[r²SCAN] silicon dioxide (#152), α-quartz structure, in compression along [2-1-10], other stresses relaxed: d_min(Si–O) at peak stress (neighbor pairs of the unstrained lattice) = 1.61 Å, longest Si-O distance at maximum stress among pairs that are neighbours in the undeformed lattice = 1.64 Å
[transition-state theory on r2SCAN+rVV10] bare Ru(0001), tetrakis(ethylmethylamido)hafnium adsorbed on a full inhibitor layer of butylphosphonic acid (bound by BuPO3H2 → PC4H10O3* + ½ H2; 5.7 per nm²), less one molecule per cell,, 1.57 nm² cell, gas at 10 Pa (remark: not checked against measurements; the reference layer relaxed to a lower form; with estimated vibrations): log10 of the equilibrium site occupancy (fraction of sites) by the intact molecule at 250 °C, neglecting reactions = -10.9